r2SCAN gives LiNi2Sn3 (P-6m2) a ΔE_f of -0.22 eV/atom.
r2SCAN+rVV10 predicts that Rb2NaYI6 (Fm-3m) has a net magnetic moment μ of 0.00 μB per atom.
r2SCAN gives Pd3Ga5Si (Imm2) a solar-weighted absorptance of a planar surface of 26 %, a quasi-static Q_LSPR (−ε_1/ε_2) at 633 nm of 1.01, a reflectance (633 nm) of 69 %, a daylight transmittance at a film thickness of 10 nm of 34 %, a reflectance contrast between polarisations at 633 nm of 5 points and a mean interband contribution to Im ε between 800 and 2500 nm of 48.1.
r2SCAN predicts that Nb2CN (R-3m) has a ΔE_f of -0.88 eV/atom.
a learned potential, harmonic, on a structure that the potential relaxed and DFT didn't gives CsNi2Sb2 (C2/m) a frequency of the softest zone-centre optic mode with a machine-learning interatomic potential (negative when imaginary) of 40 1/cm, a ML-potential frequency of the top Gamma-point phonon excluding the LO shift of 260 1/cm, a lowest cell-doubling zone-boundary phonon frequency (MLIP, imaginary modes shown as negative) of 22 1/cm, a most negative phonon frequency (MLIP, 0 if no imaginary modes) of 0 1/cm, an upper limit of the phonon spectrum predicted by an ML potential of 260 1/cm and a MLIP-predicted mean phonon wavenumber of 130 1/cm.
r2SCAN gives Cs2LiTlF6 (C2/m) a net magnetic moment μ of 0.00 μB per atom.
PBE predicts that LiScCuZn (F-43m) has a computed band gap of 0.00 eV.
r2SCAN, static, by perturbation theory predicts that Sn3(PO4)F3 (R3) has a maximum static nonlinear optical coefficient d over all directions for parallel polarisations of 1.46 pm/V and a powder d_eff in the static limit of 1.00 pm/V.
r2SCAN predicts that Mg2Si (P-62m) has a net magnetic moment μ of 0.00 μB per atom.
r2SCAN predicts that CaGaSi (P63/mmc) has a net magnetic moment μ of 0.00 μB per atom.
HSE06 predicts that TlCaSbTe3 (C2/m) has a computed minimum direct band gap of 0.95 eV.
HSE06 gives BaMn2As2 (I4/mmm) a computed minimum direct band gap of 1.33 eV.